DFT results

Formula, Symmetry, System, Method, Remark, Result
hexagonal LaOs, "P63/mmc, No. 194", (10-10) surface, LDA, -, γ_surf 1.17 J/m²
cubic Cd16PdTe16, "I-43m, No. 217", (110) surface, r2SCAN, perhaps lowered by a distortion, γ_surf 0.24 J/m²
Ce2MnN3, Immm, -, PBEsol, -, shear modulus μ 108 GPa; elastic modulus 272 GPa
BaV(PO4)2, C2/m, -, r2SCAN+U, -, bulk modulus K 69 GPa